According to r2SCAN+D3(BJ), Ba4PoTe3 (Pm-3m) has a volume per atom of 44 Å³/atom. At the PET-OMAD-S (machine-learned potential) level, Al₄BSb₅ (R3m) shows a bulk modulus B_0 of 55 GPa. At the DFT-r2SCAN level, TiMo₅Ge₂ (P4̄m2) shows a ρ(300 K) of 27 micro-ohm cm. According to DFT-HSE06, CsLaTe2 (R3m) (+1.2% uniaxial strain along [11-20]) has a computed band gap of 2.4 eV. At the DFT-r2SCAN level, Ta₃Pd₂Zn (P4mm) shows a computed band gap of 0.0 eV. According to DFT-HSE06, Ti3MoCuNi (I4/mmm) (+2% biaxial strain in the (110) plane) has a volume per atom of 15 Å³/atom. According to TPSSh, BaMg₂Sb₂ (C2/c) has a computed smallest valence-to-conduction band gap at the same k-point of 1.774 eV. At the PBEsol+D3 level, Mg₂Cd₂S₃Se (P3m1) shows a lowest q = 0 optical phonon frequency ν_opt (minus sign if imaginary) of 30.74 1/cm. At the optB86b-vdW level, HfSn₂S₅Se (Cm) shows a computed smallest valence-to-conduction band gap at the same k-point of 0.743 eV. According to DFT-HSE06, NaSrScF₆ (P312) has a formation energy of -3.9 eV/atom. At the DFT-HSE06 level, Cs₂PbBr₄ (C2/m) shows a computed smallest valence-to-conduction band gap at the same k-point of 3.909 eV. At the DFT-HSE06 level, Ba₃PtO₄ (I4/mmm) (+1% equibiaxial strain in (001), other strain components zero) shows a lowest q = 0 optical phonon frequency ν_opt (minus sign if imaginary) of 24.28 1/cm. According to DD-r2SCANH, NaKInGaF₆ (F4̄3m) has a computed band gap of 6.9 eV. According to HSE12s, Mo₂SnN (R3m) has a density of states within about 0.2 eV of the Fermi energy of 0.619 states/eV per atom and an average band velocity magnitude at E_F of 3.576 10⁵ m/s. At the CAM-B3LYP level, MgCdSn₂P₄ (I4̄) shows a computed band gap of 4.1 eV. At the DFT (LDA) level, CGe₁₂Si₃ (P3m1) shows a density of states within about 0.4 eV of the Fermi energy of 0.058 states/eV per atom.